Computed values

crystal & space group & system & method & remark & result \\
\hline
Ca1 Sr8 & I4/mmm, No. 139 & - & BLYP & - & volume 49.8 Å³ per atom \\
Fe4 Nb1 Pt5 & P4/mmm, No. 123 & - & PBEsol & - & lowest optical phonon at the zone centre (negative if imaginary) 47.08 cm⁻¹ \\
Ga3 Sb3 Y10 & P-62m, No. 189 & - & vdW-DF2 & - & density of states within about 0.4 eV of the Fermi level 0.820 states/eV per atom \\
Ir1 Mg1 Zn2 & I-4m2, No. 119 & (100) facet, 5.6 Å film & TM & - & calculated band gap 0.00 eV \\
HfTiN & P3m1 & C substituting for N, 1 in 9 & r2SCAN+D3(BJ)-ATM & - & substitution energy 1.96 eV \\
Ag1 O8 Pd6 Y1 & Pm-3, No. 200 & neutral O vacancy, 32-atom cell, from the pure elements & vdW-DF-cx & doubtful: it includes the strain energy of another functional's geometry & formation energy 2.97 eV \\
Pt3 S5 Se5 Ti2 & P3m1, No. 156 & - & optB88-vdW & - & density of states within about 0.4 eV of the Fermi level 0.272 states/eV per atom \\
As2 Zr3 & Pnma, No. 62 & (001) facet, 10.1 Å film & PBEsol & - & surface energy 2.00 J/m² \\
Lu4B3C4 & P2/m & N substituting for C (site 2 of 2), 1 in 16 & HSE06 & doubtful: the cells may differ in a second way, such as a distortion that only some of them made, so their differences needn't come from the stated change & substitution energy -2.30 eV \\
Al4 C8 Sb1 Ti11 & Pm, No. 6 & close pair & PBEsol & - & density of states within about 0.4 eV of the Fermi level 0.366 states/eV per atom; interaction energy of the pair (negative for attraction) 0.158 eV \\
Al1 Ba2 P1 Pt6 & R-3m, No. 166 & - & r2SCAN & - & formation energy -0.92 eV per atom \\
Hf6Zn7 & R-3m & - & SevenNet-0 (machine-learned potential) & without LO-TO splitting & highest zone-center phonon frequency 269 cm⁻¹ \\
Ge4 Mo1 Ti1 & F222, No. 22 & (110) facet, 8.5 Å film & r2SCAN & - & electron affinity 4.22 eV \\
Pt16BiSb & C2/m & - & WC & doubtful: it includes the strain energy of another functional's geometry & energy of mixing from Pt8Sb and Pt8Bi in the I4/mmm structure 0.846 meV/atom \\
Ca2Pd6Sb3 & P-62m & (10-10) surface, 6.6 Å film & HSE06 & - & work function 3.95 eV \\
Ca3 Ni1 Pd1 & P2₁/m, No. 11 & (010) facet, 4.2 Å film & optPBE-vdW & - & work function 2.92 eV \\
S1 Sb2 Te2 & Pm, No. 6 & - & MACE-MPA-0+D3(BJ) (machine-learned potential) & - & volume 29.1 Å³ per atom \\
Ga1 H6 K2 Na1 & Fm-3m, No. 225 & - & PET-OMAD-S (machine-learned potential) & - & bulk modulus 25 GPa \\
Fe3RhCo2 & P4/mmm & - & PET-OMat-S (machine-learned potential) & - & volume 12.2 Å³ per atom \\
Sc2Zr2Fe2Si3Ge & Cm & - & r2SCAN & - & density 5.551 g/cm³; mean distance to the nearest neighbour 2.463 Å; lattice constant a 9.893 Å; lattice constant b 3.931 Å; lattice constant c 9.515 Å; β of the conventional cell 119.0 ° \\
Ti3TaSn2 & P-3m1 & (10-10) surface, 12.1 Å film & PBEsol & - & surface energy 1.87 J/m² \\
InB4PSb4 & I-4 & neutral Sb interstitial, 30-atom cell, from the pure elements & LDA & doubtful: it includes the strain energy of another functional's geometry & formation energy 4.26 eV \\
Cr2 Rh3 & I4/mmm, No. 139 & - & r2SCAN-L & doubtful: it includes the strain energy of another functional's geometry & formation energy -0.01 eV per atom \\
Cs2 F5 Mo1 O1 & I4mm, No. 107 & (100) facet, 6.4 Å film & r2SCAN & - & surface energy 0.14 J/m² \\
O1 Sc6 Y2 & Fm-3m, No. 225 & substitutional B impurity at the O site, 1 in 4 & PBEsol & - & substitution energy 5.41 eV \\
Ag3 In3 Ni4 & P-3m1, No. 164 & substitutional Pb impurity at the In site (11-fold site), 1 in 9 & r2SCAN & - & density of states within about 0.4 eV of the Fermi level 0.557 states/eV per atom \\
B2 C8 Cu1 N8 & - & neutral C vacancy (site 1 of 3) in a sheet, 19-atom cell & PBEsol & - & net spin moment of the cell 3 μB; largest spin moment on one atom 1.146 μB \\
Cd1 Hg4 S1 Se4 & F222, No. 22 & substitutional Ga impurity at the Hg site (next to 4 Se), 1 in 12 & HSE06 & - & calculated gap between filled and empty levels 0.000 eV \\
CsUAuSe3 & Cmcm & (110) surface, 12.0 Å film & PBEsol & - & calculated band gap 0.00 eV \\
Ba2 Ca7 & P-31m, No. 162 & - & optB88-vdW & - & formation energy 0.04 eV per atom \\
Al1 C2 Sn1 Ti4 & P-6m2, No. 187 & (11-20) facet, 4.6 Å film & HSE12s & doubtful: it includes the strain energy of another functional's geometry & surface energy 2.48 J/m² \\
La2 S2 Sc1 Te2 & I4/mmm, No. 139 & - & r2SCAN+D3(BJ)-ATM & - & formation energy -2.09 eV per atom \\